DFT results

MoPI (space group P63mc), sheet, 1 layer
functional: DFT-r2SCAN
remark: doubtful
density of states within about 0.2 eV of the Fermi level: 0.528 states/eV per atom

NbCo₆Ge₆ (space group P6/mmm, no. 191), (101̄1) face, 11.2 Å film
functional: DFT-PBEsol
density of states within about 0.2 eV of the Fermi level: 0.729 states/eV per atom

AuCuBi (space group P4/nmm)
functional: DFT-PBEsol
density of states within about 0.2 eV of the Fermi level: 0.375 states/eV per atom

θ-Al₂Cu (space group I4/mcm, no. 140)
functional: PBEsol+D3(BJ)
density of states within about 0.2 eV of the Fermi level: 0.339 states/eV per atom

Ti4CN3 (space group C2/m), (010) surface, 7.5 Å film
functional: DFT-r2SCAN
density of states within about 0.2 eV of the Fermi level: 0.390 states/eV per atom

Li₂Ag₅ (space group C2/m, no. 12), (100) face, 14.6 Å film
functional: DFT-PBE
density of states within about 0.2 eV of the Fermi level: 0.279 states/eV per atom

CoAl (space group C2/m, no. 12)
functional: DFT-PBEsol
density of states within about 0.2 eV of the Fermi level: 0.745 states/eV per atom
mean Fermi velocity: 2.556 10⁵ m/s
spin polarisation near the Fermi level: -25.39 %
largest spin moment on one atom: 0.487 μB

MgSb₂ (space group P2₁/m, no. 11), (100) face, 9.1 Å film
functional: DFT-PBE
density of states within about 0.2 eV of the Fermi level: 0.431 states/eV per atom

Nb (space group Im-3m), (110) surface, 14.0 Å film
functional: DFT-PBEsol
density of states within about 0.2 eV of the Fermi level: 1.424 states/eV per atom

WSi2, (110) film, about 11 Å thick, with Nb for the outermost W
functional: DFT-PBEsol
density of states within about 0.2 eV of the Fermi level: 0.422 states/eV per atom

CoNiSi₄ (space group P4/mmm, no. 123), (101) face, 9.2 Å film
functional: revPBE
density of states within about 0.2 eV of the Fermi level: 0.224 states/eV per atom

FePtNi₂ (space group Pmmm, no. 47), (110) face, 6.3 Å film
functional: DFT-PBEsol
density of states within about 0.2 eV of the Fermi level: 1.010 states/eV per atom
spin polarisation near the Fermi level: -73.81 %
largest spin moment on one atom: 2.964 μB